[HSE06+D3(BJ)] Cl-decorated V_O near the interface between amorphous HfO2 and monolayer WSe2, 2.0 Å into the amorphous HfO2 from interface 1 (remark: one site in one model; shallow levels aren't counted): charge state stable throughout the bandgap of single-layer WSe2 = 1 e